amorphous ZrSiO4, one Ar atom by r2SCAN on r2SCAN+rVV10 geometries (remark: not checked against measurements; a learned potential made the glass) => median permeation activation energy EP (5 cells, maximum along the most favorable pathway through the glass, measured from the free gas) 2.86 eV, median of ETS − E_min for diffusion over 5 cells (TS: highest point of the easiest path through the glass, min: lowest-energy site) 2.31 eV
amorphous SiO2 structure of typical density obtained via bond-switching moves, one Cl2 molecule, at one cell's bottleneck, in a ring of 7 Si and 7 O atoms, centred 2.54 Å from the nearest atom of the undisturbed glass, closest contact Cl to O 2.61 Å by rev-vdW-DF2 on r2SCAN+rVV10 geometries (remark: not checked against measurements; the glass is a bond-switching model) => overall permeation barrier along the optimal minimum-energy path (MEP) through the glass, referenced to the isolated gas species 1.34 eV, diffusion activation energy ED (maximum along the most favourable pathway through the glass, measured from the most stable site) 1.91 eV
GeS2 in the amorphous state, one HF molecule, at one cell's bottleneck, centred 2.38 Å from the nearest atom of the undisturbed glass, closest contact H to S 2.01 Å by PBE0-D3(BJ) on r2SCAN+rVV10 geometries (remark: not checked against measurements; a learned potential made the glass) => overall permeation barrier along the optimal minimum-energy path (MEP) through the glass, referenced to the isolated gas species -0.03 eV, diffusion activation energy ED (maximum along the most favourable pathway through the glass, measured from the most stable site) 0.39 eV
amorphous TiSi2O6, one HCl molecule by r2SCAN+rVV10 (remark: not checked against measurements; a learned potential made the glass; for the intact gas, which may also react with the glass; in some cells counted from a lower form of the glass) => median permeation activation energy EP (5 cells, maximum along the most favorable pathway through the glass, measured from the free gas) 1.37 eV, permeation barrier including zero-point energy, from the gas phase to the top of the easiest path through the glass (median over 5 cells) 1.44 eV, median of ETS − E_min for diffusion over 5 cells (TS: highest point of the easiest path through the glass, min: lowest-energy site) 1.82 eV, activation energy for diffusion with ZPE correction (peak of the most favourable route through the glass, measured from the lowest-energy site, median across 5 cells) 1.84 eV
Y2O3 in the amorphous state, one N2 molecule by r2SCAN on r2SCAN+rVV10 geometries (remark: not checked against measurements; a learned potential made the glass; in some cells the gas is partly an ion, which semilocal DFT favours, or a lower path may be missing, or one of the path's saddles is unconfirmed, so the barrier may be too low) => median permeation activation energy EP (5 cells, maximum along the most favorable pathway through the glass, measured from the free gas) 3.63 eV
amorphous MgSiO3, one He atom, at one cell's bottleneck, in a ring of 1 Mg, 4 Si and 5 O atoms, centred 1.71 Å from the nearest atom of the undisturbed glass, closest contact He to O 2.12 Å by PBE0-D3(BJ) on r2SCAN+rVV10 geometries (remark: not checked against measurements; a learned potential made the glass) => overall permeation barrier along the optimal minimum-energy path (MEP) through the glass, referenced to the isolated gas species 1.00 eV, diffusion activation energy ED (maximum along the most favourable pathway through the glass, measured from the most stable site) 0.96 eV
GeSe2 in the amorphous state, one H2 molecule, at one cell's bottleneck, centred 2.59 Å from the nearest atom of the undisturbed glass, closest contact H to Se 2.77 Å by r2SCAN+rVV10 (remark: not checked against measurements; a learned potential made the glass) => overall permeation barrier along the optimal minimum-energy path (MEP) through the glass, referenced to the isolated gas species 0.30 eV, diffusion activation energy ED (maximum along the most favourable pathway through the glass, measured from the most stable site) 0.42 eV, zero-point energy correction to the permeation barrier 0.09 eV
Zr2Al2O7 in the amorphous state, one N2 molecule, at one cell's bottleneck, centred 1.51 Å from the nearest atom of the undisturbed glass, closest contact N to O 2.17 Å by rev-vdW-DF2 on r2SCAN+rVV10 geometries (remark: not checked against measurements; a learned potential made the glass; bonds of the glass change; for the intact gas, which may also react with the glass; the gas is partly an ion, which semilocal DFT favours; a lower path may be missing) => overall permeation barrier along the optimal minimum-energy path (MEP) through the glass, referenced to the isolated gas species 5.75 eV, diffusion activation energy ED (maximum along the most favourable pathway through the glass, measured from the most stable site) 3.62 eV
phosphosilicate glass (PSG) with P:Si = 1:8 (Si32P4O74 model), one Cl2 molecule, at one cell's bottleneck, in a ring of 9 Si, 1 P and 10 O atoms, centred 2.17 Å from the nearest atom of the undisturbed glass, closest contact Cl to O 2.72 Å by PBE0-D3(BJ) on r2SCAN+rVV10 geometries (remark: not checked against measurements; the glass is a bond-switching model) => overall permeation barrier along the optimal minimum-energy path (MEP) through the glass, referenced to the isolated gas species 1.21 eV, diffusion activation energy ED (maximum along the most favourable pathway through the glass, measured from the most stable site) 1.59 eV
amorphous InGaZnO4, one Ne atom, at one cell's bottleneck, in a ring of 2 Ga, 2 In, 1 Zn and 5 O atoms, centred 1.79 Å from the nearest atom of the undisturbed glass, closest contact Ne to O 2.31 Å by rev-vdW-DF2 on r2SCAN+rVV10 geometries (remark: not checked against measurements; a learned potential made the glass; bonds of the glass change) => overall permeation barrier along the optimal minimum-energy path (MEP) through the glass, referenced to the isolated gas species 2.44 eV, diffusion activation energy ED (maximum along the most favourable pathway through the glass, measured from the most stable site) 1.68 eV
Al3O3N in the amorphous state, one Ne atom by PBE0-D3(BJ) on r2SCAN+rVV10 geometries (remark: not checked against measurements; a learned potential made the glass; in some cells the top is approximate, as no saddle converged, or what the saddle joins is unconfirmed, or the barrier is only a lower bound for its path) => median permeation activation energy EP (5 cells, maximum along the most favorable pathway through the glass, measured from the free gas) 3.09 eV, median of ETS − E_min for diffusion over 5 cells (TS: highest point of the easiest path through the glass, min: lowest-energy site) 2.36 eV
amorphous SiOₓ with x = 1.75 (modelled as Si40O70), one HF molecule, at one cell's bottleneck, in a ring of 8 Si and 7 O atoms, centred 2.48 Å from the nearest atom of the undisturbed glass, closest contact H to O 1.66 Å by r2SCAN on r2SCAN+rVV10 geometries (remark: not checked against measurements; the glass is a bond-switching model) => overall permeation barrier along the optimal minimum-energy path (MEP) through the glass, referenced to the isolated gas species -0.08 eV, diffusion activation energy ED (maximum along the most favourable pathway through the glass, measured from the most stable site) 0.31 eV
La2Si2O7 in the amorphous state, one triplet O2 molecule, at one cell's bottleneck, in a ring of 4 La and 4 O atoms, centred 1.38 Å from the nearest atom of the undisturbed glass, closest contact O to O 2.40 Å by PBE0-D3(BJ) on r2SCAN+rVV10 geometries (remark: not checked against measurements; a learned potential made the glass; bonds of the glass change; the search can miss sites where the gas takes an electron or reacts) => overall permeation barrier along the optimal minimum-energy path (MEP) through the glass, referenced to the isolated gas species 1.90 eV, diffusion activation energy ED (maximum along the most favourable pathway through the glass, measured from the most stable site) 1.24 eV